{"formula": "N in place of one Al atom in the top plane of the Al-terminated NiAl(100) surface", "case": "N relaxes off the site", "xc": "rev-vdW-DF2", "remark": "metastable, as the impurity lies over 1 eV lower away from the site", "height of the nitrogen atom over the uppermost atoms of the pristine surface [angstrom]": -1.10, "off-site displacement of N [angstrom]": 1.10, "r(N–nearest Al) [angstrom]": 1.89, "r(N–nearest Ni) [angstrom]": 1.95, "N Bader charge [e]": -1.39, "maximum displacement of the host atoms [angstrom]": 0.20}